DFT results

compound & symmetry & case & method & remark & result \\
\hline
diamond cubic Si & Fd-3m & interstitial Re, charge -1, spin 1, about Td symmetry, nucleus: Si with 4 Si at 2.36 Å, 6.08 Å from the atom with the most spin, mean of 24 alike & DD-PBE0 on HSE06 geometries & sensitive to the k-mesh & spin density integrated over the atom's Voronoi cell 0.006 electrons \\
α-quartz SiO2 & P3221 & Ge on Si's site next to P on Si's site, charge 0, spin 1/2, about C1 symmetry, nucleus: Si with 4 O at 1.60 to 1.62 Å, 3.15 Å from the atom with the most spin & DD-PBE0 on HSE06 geometries & this charge is never the stable one & spin density integrated over the atom's Voronoi cell 0.004 electrons \\
3C-SiC & F-43m & O on C's site next to a vacancy of Si, 3C polytype, charge +1, spin 3/2, about C3v symmetry, nucleus: Si with 4 C at 1.84 to 1.89 Å, 1.84 Å from the atom with the most spin, mean of 6 alike & r2SCAN on HSE06 geometries & a state with opposed spins is lower; not HSE06's ground state & spin density integrated over the atom's Voronoi cell 0.007 electrons \\
monoclinic HfO$_2$ & P2$_1$/c & Ni$_{Hf}$ defect, charge +1, spin 1/2, about C1 symmetry, nucleus: Ni with 6 O at 1.84 to 2.06 Å, part of the defect, 1.95 Å from the atom with the most spin & HSE06 & a lower, rearranged state exists; the ground state is unsure & spin density integrated over the atom's Voronoi cell -0.048 electrons; s contribution to the site's PAW-sphere spin magnetisation -0.003 electrons; p-orbital spin population in the atom's PAW sphere -0.005 electrons; N$_d$↑ − N$_d$↓ in the atom's PAW sphere -0.041 electrons \\